DFT results

r2SCAN run on K3AlF6 (space group Fm-3m), +2% biaxial strain in the (001) plane, other dimensions held finished: ΔE vs. the undeformed cell = 3.418 meV/atom, mean biaxial stress (tension positive) = 2.191 GPa
MACE-MPA-0 (machine-learned potential) run on PtZn8 (space group I4/mmm), +2% biaxial strain in the (001) plane, other dimensions held finished: ΔE vs. the undeformed cell = 6.511 meV/atom, mean biaxial stress (tension positive) = 3.408 GPa